Calculated properties

1. monoclinic HfO2 (P21/c), W on Hf's site next to Y on Hf's site, in its lowest form at each charge: HSE (remark: the supercell may bias an open shell's anisotropy; not checked against measurements) slope of the formation energy with tensile biaxial strain in the (001) plane (charge -1, Fermi level at the valence band top) -110 meV/%, slope of the formation energy with tensile strain under uniaxial stress along [100] (charge -1, Fermi level at the valence band top) -70 meV/%
2. one Rh atom filling a single Co vacancy 0.9 Å beneath the Co/Si-terminated (100) facet of CoSi: rev-vdW-DF2 (remark: this method missed its lab check on pure metals) segregation energy (from the like site 4.3 Å deep, negative if this site is favored) -0.42 eV
3. Cu6Sn5 (C2/c, #15), η′-phase structure, axes b < c < a, β = 98°, in shear on (110) along [-110], other stresses relaxed: RPBE true shear stress (at 19.2% shear strain) 4.57 GPa, true shear stress (at 20.1% shear strain) 4.49 GPa, true shear stress (at 21% shear strain) 4.12 GPa
4. the reaction cyclo[C(CH3)(NCH3)N(CH3)Si]* → SiC(CH3)(NCH3)2* on Ni(111): harmonic transition-state theory on r2SCAN+rVV10//rev-vdW-DF2 (remark: the same calculation in rev-vdW-DF2 missed its lab check on barriers; a bond is so stretched that an adsorbate may be little more than its pieces; probably too high; only an estimate, as no saddle converged; further bonds break past the saddle) log10 of the forward rate constant in s⁻¹ (200 °C) -0.1, log10 of the forward rate constant in s⁻¹ (300 °C) 2.2, log10 of the forward rate constant in s⁻¹ (400 °C) 3.8
5. homogeneous gas reaction in which IrCl3 and Al(C2H5)3 swap ligands to yield Ir(C2H5)Cl2 and Al(C2H5)2Cl: ωB97X-D3(BJ) (remark: a species has a lower, rearranged form) reaction entropy at 298 K and 1 bar 5.8 J/(mol K), zero-point contribution to the reaction enthalpy 4.3 kJ/mol
6. the reaction Ta(HN(CH3)2)(N(CH3)2)4(NH)* → Ta(N(CH3)2)4(NH)* + HN(CH3)2* on N-terminated ε-TaN(10-11): optB88-vdW//rev-vdW-DF2 (remark: the same calculation in rev-vdW-DF2 missed its lab check) activation barrier from the adsorbed reactant 0.16 eV
7. step SiH4* + Cl* → SiH3* + HCl* on Si-terminated Mo3Si(110) at a pre-existing Cl coverage of 8.9 per nm², supercell area of 1.35 nm²: r2SCAN+rVV10//rev-vdW-DF2 (remark: not checked against measurements; the layer rearranges into a higher form than its reference, and a lower one may exist) reaction energy (each species adsorbed separately) 0.45 eV
8. gaseous NbCl4(NHMe), name: tetrachloro(methylamido)niobium: G0W0@ωB97X-D3(BJ)//ωB97X-D3(BJ) (remark: not checked against measurements) binding energy of occupied level 19 (counted from the highest, with levels of like energy grouped) 25.1 eV, binding energy of occupied level 20 (counted from the highest, with levels of like energy grouped) 27.9 eV
9. amorphous SiO2 surface with OSiMe3 and OH coverages of 2.1 and 2.1 nm⁻², respectively, etch step (*O)3Si(OSi(CH3)3) + HF(g) + H2O(g) → (*O)2SiF(OSi(CH3)3) + *OH + H2O(g) (HF breaking the Si-O back bond, with H2O as the proton's relay), initial coordination shell of the reacting Si: 4 O at 1.59, 1.61, 1.65 and 1.65 Å, scissile bond 1.61 Å, supercell area 1.45 nm²: r2SCAN+rVV10 (remark: one patch of a glass that a learned potential made; one site of one small amorphous model; the saddle covers only part of the step; charges from the smooth valence density) Bader charge of the reacting Si atom at the transition state 3.25 e, Bader charge of the reacting F atom at the transition state -0.86 e
10. a-InZnO (In:Zn = 1:5), In atom (with a share of the trapped electrons; neighbours O at 2.13, 2.22, 2.29 and 2.34 Å; nearest metal Zn at 2.55 Å; 1.93 Å from the defect) at an O vacancy with one H 4.0 Å away (charge -1; as H on metal; the missing O was bonded to 4 Zn; the metals nearest to the vacant site are In at 1.9 Å, Zn at 2.0 Å, Zn at 2.0 Å, Zn at 2.0 Å and In at 3.2 Å): r²SCAN (remark: a learned potential made the glass; it may ionize in a larger cell; metals trap two of the electrons, and in HSE06 such forms are almost never as stable as charge +1) gain of s electrons in the atom's sphere (relative to the same atom without the defect) 0.15
11. a-InZnO (In:Zn = 1:2), O atom (bonded to 1 In and 3 Zn; 3.71 Å from the defect) at an O vacancy (charge +2; the missing O was bonded to 4 Zn; nearest metals Zn at 2.0 Å, Zn at 2.4 Å, Zn at 2.8 Å, Zn at 2.8 Å and Zn at 3.1 Å): LAK on r2SCAN geometries (remark: such values missed their lab check; a learned potential made the glass; includes a lasting rearrangement of the glass; the sign means little, as η is near 1) quadrupole coupling C_Q of ¹⁷O 2.47 MHz
12. a-InGaO (In:Ga = 1:2), O atom (bonded to 2 In and 1 Ga; 3.20 Å from the defect) at interstitial H (charge -1; as H on metal; nearest metals Ga at 1.7 Å, In at 1.9 Å, In at 2.4 Å, Ga at 2.9 Å and Ga at 3.4 Å): r²SCAN (remark: not checked against measurements; a learned potential made the glass; usually not the lowest form at this charge; without the cell's charged background, about 0.2 eV higher per unit of positive charge; with the core hole its sign may differ) initial-state O 1s binding-energy shift (relative to its element's mean in the defect-free film) -0.80 eV, initial-state O 1s binding-energy shift (relative to the same atom without the defect) -0.32 eV
13. gas-phase dissociative ionization e⁻ + AlCl(SMe) → AlCl + SMe⁺ (rearranged) + 2 e⁻: B2GP-PLYP-D3(BJ)//ωB97X-D3(BJ) (remark: not checked against measurements) thermochemical threshold energy at 0 K 9.70 eV
14. amorphous In-Ga-Zn oxide (In:Ga:Zn = 2:1:3), 17 O atoms (those within 4 Å of the defect) at an O vacancy holding one H (charge -1; as H on metal; the missing O was bonded to 1 In and 3 Zn; nearest metals In at 1.6 Å, Zn at 2.0 Å, Zn at 2.0 Å, Zn at 2.2 Å and Zn at 3.1 Å): r²SCAN (remark: not checked against measurements; a learned potential made the glass; it may ionize in a larger cell; metals trap two of the electrons, and in HSE06 such forms are almost never as stable as charge +1; without the cell's charged background, about 0.2 eV higher per unit of positive charge) mean initial-state O 1s binding-energy shift (relative to the same atoms without the defect) -0.06 eV
15. bare Cu2O(111) surface, Si atom (in H2ISi; bonded to 2 H and I, and to O of the surface) of reacted SiH2I2 (split into H2ISi (on Cu and O) and I (on Cu)), at a coverage of 0.81/nm²: r2SCAN+rVV10 (remark: another termination may be more stable; the surface is metastable, as it has a lower form; includes a rearrangement of the slab; other products may be lower) bond length Si-H 1.47 Å, bond length Si-I 2.58 Å, bond length Si-O (to the surface) 1.64 Å, height above the adsorbate-free surface's top heavy atom 1.6 Å
16. 4H-silicon carbide, Al_Si–Si_C pair, 4H polytype, charge 0, spin 1/2, on the quasi-cubic site of C and the quasi-cubic site of Si, about C3v symmetry, nucleus: C with 4 Si at 1.87 to 1.90 Å, 3.2 Å from the atom with the most spin, mean of 3 alike: r2SCAN on HSE06 geometries (remark: in a test radical the isotropic part was over 25% off the all-electron value) isotropic ¹³C hyperfine coupling a 13.9 MHz, axial ¹³C hyperfine coupling b (A∥ = a + 2b) 3.38 MHz
17. zincblende gallium arsenide (F-43m, #216), vanadium-for-Ga substitution, charge -1, spin 3/2, about C3v symmetry, nucleus: Ga with 4 As at 2.44 to 2.47 Å, 3.98 Å from the atom with the most spin, mean of 6 alike: DD-PBE0 on HSE06 geometries net spin on the atom (in its Voronoi cell) 0.011 electrons
18. amorphous InGaZnO4 with 6.9 OH per nm², band of the Ga-O stretch of O bonded to Ga and Mo (mixed with the Mo-O stretch of O bonded to Ga and Mo; one mode per cell) at the reacting site before the step O-MoO2Cl* + H2O → O-MoO2(OH)* + HCl (earlier: MoO2Cl2 binds at O-H and loses Cl as HCl), 1.2 nm² cell: rev-vdW-DF2 (remark: not checked against measurements; one small patch, and a learned potential made the glass; less sure, as it couples to atoms that were held) infrared intensity (per cell, field normal to the surface) 6.6 km/mol
19. diamond-cubic germanium (Fd-3m, #227), Fe_i center, at the measured lattice, charge +1, spin 3/2, about C3v symmetry, nucleus: Ge with 4 Ge at 2.45 to 2.52 Å and 1 Fe at 2.52 Å, 2.52 Å from the atom with the most spin, mean of 3 alike: HSE (remark: the isotropic part lacks core polarization) principal ⁷³Ge hyperfine value (smallest in size) -0.13 MHz, principal ⁷³Ge hyperfine value (middle in size) -1.46 MHz, principal ⁷³Ge hyperfine value (largest in size) -1.58 MHz
20. amorphous indium gallium zinc oxide with an atomic ratio of In:Ga:Zn = 1:3:6, Ga atom (bonded to 4 O at 1.81 to 1.89 Å), sample 6, generated by quenching, no defect introduced: HSE06 on r2SCAN geometries (remark: such values missed their lab check; a learned potential made the glass) quadrupole coupling C_Q of ⁷¹Ga 18.4 MHz
21. vacancy-compensated Mg-doped Pca2₁ Hf0.25Zr0.75O2, Mg on 6.25% of cation sites and vacancies on 3.12% of O sites, unstressed, one Zr23Hf7Mg2O62 SQS, uniform polarization inversion, polar → tetragonal → reversed polar: DFT-LDA (remark: not checked against measurements) switching barrier 18.1 meV per formula unit, energy of the reversed state relative to the start, with the dopants left in place 6.0 meV per formula unit, spontaneous polarization (half the charge switched along c) 47.1 μC/cm²
22. amorphous HfO2/amorphous Al2O3 heterostructure, interstitial H (charge -1; 0.2 Å into the amorphous HfO2 from the interface; nearest its centre are H at 0.0 Å, Hf at 1.9 Å and Hf at 2.0 Å) in a stack: PBEsol on HSE06 geometries (remark: atoms' shifts narrowly missed their lab check; one small model of the interface; includes a wider rearrangement of the stack) initial-state Hf 4f binding-energy shift caused by the defect (one atom 1.9 Å from the defect's centre) -0.53 eV, initial-state Hf 4f binding-energy shift caused by the defect (one atom 2.0 Å from the defect's centre) -0.21 eV, initial-state O 1s binding-energy shift caused by the defect (one atom 2.3 Å from the defect's centre) -0.13 eV, initial-state O 1s binding-energy shift caused by the defect (one atom 2.4 Å from the defect's centre, the 4th highest in value of 4 sorts there) -0.50 eV, initial-state O 1s binding-energy shift caused by the defect (one atom 2.4 Å from the defect's centre, the 3rd highest in value of 4 sorts there) -0.42 eV, initial-state O 1s binding-energy shift caused by the defect (one atom 2.4 Å from the defect's centre, the 2nd highest in value of 4 sorts there) -0.16 eV
23. reaction Ir(MeCp)(chd)* → Ir(MeCp)* + chd* on Ir(211) precovered with 5.5 H per nm², 1.82 nm² cell, chd: 1,3-cyclohexadiene: harmonic transition-state theory on RPBE//rev-vdW-DF2 (remark: may be too fast, as any rise to the separated fragments isn't counted) log10 of the reaction probability per collision from the gas (300 °C, if the layer doesn't block it) -7.9
24. vacancy-compensated Y-doped Pca2₁ Hf0.5Zr0.5O2, Y on 12.5% of cation sites and vacancies on 3.12% of O sites, ε_xx = ε_yy = +2% referred to the polar phase's (111) plane, this phase's own lowest-energy orientation, one SQS realization, Hf14Zr14Y4O62: r²SCAN (remark: not checked against measurements; the polar phase is strongly distorted; the best-oriented polar phase is strongly distorted) energy relative to the polar Pca21 film 0.0 meV per formula unit